Simulation summary

Cu6Ge5O14(CO4) (P1) | r²SCAN+U | formation energy: -1.3 eV/atom
Bi2NiGeO6 (R3) | r2SCAN | formation energy: -1.4 eV/atom
NiZn2 (Cmm2) | r2SCAN | formation energy: -0.2 eV/atom
Rb3Ag2H4I4F5 (P-42m) | r2SCAN | formation energy: -1.6 eV/atom